Simulation summary

DFT-r2SCAN predicts that F2 O4 Ta1 V1 in P2₁ has a crystal density of 5.00 g/cc and an E_coh of 6.07 eV/atom.